Computed values

crystal, system, theory, remark, result
"MgCp2 adsorbed on bare α-quartz SiO2(0001), closed by siloxane bridges", "molecular adsorbate, areal density 0.70 nm⁻²", rev-vdW-DF2//r2SCAN+rVV10, not checked against measurements, adsorption energy (negative if bound) -0.40 eV
Si(CH3)3(OH) on Ru(0001), -, rev-vdW-DF2, this method missed its lab check, "adsorption energy (negative if bound) -0.90 eV; formation energy (against CH4(g), SiH4(g), H2O(g) and H2(g)) -1.05 eV"
"GaMe3 adsorbed on Si(100)-(2×1), with one NH2 and one H on each dimer, and every NH2 on the same side of the row", "coverage 0.85 per nm², intact", HSE06-D3//r2SCAN+rVV10, not checked against measurements, adsorption energy (negative if bound) -1.04 eV
"acetic acid adsorbed on hydroxylated monoclinic HfO2(-111), with 2.3 terminal OH, 2.3 bridging OH and 2.3 H2O per nm²", "molecular adsorbate, areal density 0.76 nm⁻²", HSE06-D3//r2SCAN+rVV10, "not checked against measurements; at best metastable, as a reacted form is lower in r2SCAN+rVV10", adsorption energy (negative if bound) -1.44 eV
Si2Cl6 adsorbed at the bare (0001) face of α-Al2O3, "molecular adsorbate, areal density 0.73 nm⁻²", ωB97M-V//r2SCAN+rVV10, "not checked against measurements; at best metastable, as a reacted form is lower in r2SCAN+rVV10", adsorption energy (negative if bound) -1.07 eV
AlClF2 surface species on an Al3Ta(110) slab with aluminum termination, -, r2SCAN+rVV10//rev-vdW-DF2, the same calculation in rev-vdW-DF2 missed its lab check, "adsorption energy (negative if bound) -2.70 eV; formation energy (against Al(s), HCl(g), HF(g) and H2(g)) -6.28 eV"
adsorbed RuO4 on bare amorphous InGaZnO4, "molecular adsorbate, areal density 0.86 nm⁻²", ωB97M-V//r2SCAN+rVV10, "not checked against measurements; one small patch, and a learned potential made the glass", adsorption energy (negative if bound) -0.80 eV
SiH2 on clean Ge(100)-p(2×2) with buckled dimers, "molecular adsorbate, areal density 0.78 nm⁻²", ωB97M-V//r2SCAN+rVV10, the same calculation in r2SCAN+rVV10 missed its lab check, adsorption energy (negative if bound) -2.83 eV
"H2O adsorbed on hydroxylated MgO(111), with 13.1 bridging OH per nm²", "molecular adsorbate, areal density 1.09 nm⁻²", RPBE-D3//r2SCAN+rVV10, not checked against measurements, adsorption energy (negative if bound) -0.50 eV
CH3CHCH2 on Mo(110), -, rev-vdW-DF2, this method missed its lab check, adsorption energy (negative if bound) -1.74 eV; formation energy (against CH4(g) and H2(g)) 1.10 eV
RuCp2 adsorbed on amorphous Si3N4 with 4.3 NH2 and 4.3 NH per nm², "molecular adsorbate, areal density 0.86 nm⁻²", RPA+rSE@PBEsol//r2SCAN+rVV10, "not checked against measurements; one small patch, and a learned potential made the glass; the surface is metastable, as it has a lower form", adsorption energy (negative if bound) -0.71 eV
"aniline adsorbed on fluorinated rutile TiO2(110), with 5.2 terminal F and 5.2 bridging F per nm²", "molecular adsorbate, areal density 0.87 nm⁻²", r2SCAN+rVV10, "not checked against measurements; the gap nearly closes, so it's sensitive to the cell and method; depends on the slab's thickness; the surface is metastable, as it has a lower form", adsorption energy (negative if bound) -1.15 eV
CH4 adsorption complex on clean Cu(111), "molecular adsorbate, areal density 1.14 nm⁻²", RPA@PBEsol//r2SCAN+rVV10, this method missed its lab check, adsorption energy (negative if bound) -0.05 eV